With DFT (PBEsol), we obtain for 2-atom Cu nucleus on H-terminated Si(111) (1 H per top Si) (lowest-lying isomer found, unreacted with the support) (remark: the same calculation in r2SCAN+rVV10 missed its lab check; an atom lies within the surface; includes the cost of raising sunken adatoms to the surface; rests on an intact structure that is metastable against reacting with the surface) an average adatom–adatom binding energy per atom of the cluster, isolated-adatom reference (positive = attractive) of -0.39 eV and an energy to remove one atom from the cluster as an isolated adatom of -0.78 eV.
Calculations on a 3-atom W cluster on TiN(111), with a full layer of O in the places of the next N, and H on one O in three (lowest-lying isomer found, unreacted with the support) with DFT (PBEsol) (remark: the same calculation in r2SCAN+rVV10 missed its lab check; rests on an intact structure that is metastable against reacting with the surface; an idealized termination; the flat form isn't level) yield an average adatom–adatom binding energy per atom of the cluster, isolated-adatom reference (positive = attractive) of 1.15 eV, an energy to remove one atom from the cluster as an isolated adatom of 2.82 eV, an E_f/atom, referenced to the bulk metal of 4.34 eV and a per-atom atomization energy of the supported cluster, to free atoms and the bare surface of 4.81 eV.